We ran PBEsol ΔSCF on HSE06 geometries on a Si atom (bonded to 1 F at 1.59 Å, 2 O at 1.62 to 1.63 Å and 1 Si at 2.28 Å; bonded to the added F; 0.4 Å into the amorphous SiO2 from the interface) at a regular Si-Si bond with added 2 F (charge 0; 0.6 Å into the Si from the interface) in a stack of Si(001)–SiO2 interface model 3 (remark: atoms' shifts narrowly missed their lab check; one small model of the interface; atoms move off their sites; the frozen core made Si's shifts 12% too large in test molecules) and found that its core-level Si 2p binding-energy shift (relative to the same atom without the defect) is 1.14 eV, its initial-state part of the Si 2p shift (relative to the same atom without the defect) is 0.49 eV and its final-state (screening) part of the Si 2p shift (relative to the same atom without the defect) is 0.65 eV.